compound	symmetry	case	functional	remark	result
Sr2MgS2I2	I4/mmm	-	N12	-	orientationally averaged effective hole mass (harmonic average) 0.788 mₑ; arithmetic mean of the Voigt and Reuss shear moduli 19.72 GPa; isotropic Young's modulus in the Voigt–Reuss–Hill (VRH) scheme 49.93 GPa; single-crystal elastic constant C11 74.89 GPa; single-crystal elastic constant C12 30.23 GPa; single-crystal elastic constant C13 18.67 GPa
ZrCoSi (zirconium cobalt silicide)	Pnma	aluminum at the silicon position, sublattice concentration 1/8	HSE06	-	energy of substitution 1.28 eV
Zr4Ag	I4/mmm	(001) surface, 10.6 Å film	MS-PBEl	-	near-Fermi-level density of states (DOS, window half-width ≈ 0.2 eV) 1.010 states/eV per atom
V3GaC (vanadium gallium carbide)	Cmcm	-	SevenNet-l3i5 (machine-learned potential)	-	formation enthalpy -0.44 eV/atom
Mn-Ir compound MnIr3	P63/mmc	-	PBEsol	not the ground state	formation enthalpy -0.14 eV/atom
Y5Zr3N8 (yttrium zirconium nitride)	R-3m	neutral vacancy on the zirconium sublattice, 32 atoms/cell	r2SCAN+SOC	-	near-Fermi-level density of states (DOS, window half-width ≈ 0.4 eV) 0.121 states/eV per atom
La-Y-Ag-Cu compound LaYAgCu	F-43m	(110) surface plane, slab thickness = 10.2 Å	HSE06	-	calculated Eg 0.00 eV
Cs2RbKCd4Sb2As2	P1	-	HSE06	-	formation enthalpy -0.47 eV/atom
HfZrNb2S8 (hafnium zirconium niobium sulfide)	C2/m	phosphorus at the sulfur position (site 1 of 4), sublattice concentration 1/16	rVV10	-	near-Fermi-level density of states (DOS, window half-width ≈ 0.4 eV) 0.378 states/eV per atom
La2NiRuO6 (lanthanum nickel ruthenium oxide)	P21/c	-	r2SCAN+rVV10	doubtful: it includes the strain energy of another functional's geometry	formation enthalpy -2.57 eV/atom
Cu2MoBr6	R-3	sheet, 1 layer	r2SCAN+rVV10	-	near-Fermi-level density of states (DOS, window half-width ≈ 0.2 eV) 0.672 states/eV per atom; near-EF spin polarization 98.46 %; largest atomic spin magnetic moment 2.036 Bohr magnetons
PdTl2F6 (palladium thallium fluoride)	Fm-3m	tin at the thallium position, sublattice concentration 1/8	HSE06	doubtful: it includes the strain energy of another functional's geometry	energy of substitution -0.48 eV
InGa4As2Sb3	I-4m2	-	PBEsol	-	single-crystal elastic constant C44 36.54 GPa; Voigt-Reuss-Hill Poisson ratio ν_VRH 0.272; Vickers hardness predicted by an empirical model 4.413 GPa; polycrystalline longitudinal sound velocity 4.106 km s⁻¹; isotropic aggregate VS 2.297 km s⁻¹; θD^el 253.0 K
YAgSnTe3 (yttrium silver tin telluride)	P21/m	neutral vacancy on the tellurium sublattice (next to 2 Sn and 3 Y), 24-atom cell, chemical potentials of the pure elements	vdW-DF-cx	doubtful: it includes the strain energy of another functional's geometry	ΔEf 3.37 eV
Rh-Ag-Sn compound Rh2AgSn4	R-3m	(10-11) surface plane, slab thickness = 3.6 Å	r2SCAN+D3(BJ)	-	γ_surf 1.07 J m-2
Ce4B3C5	Pmm2	-	r2SCAN	-	near-Fermi-level density of states (DOS, window half-width ≈ 0.4 eV) 0.664 states/eV per atom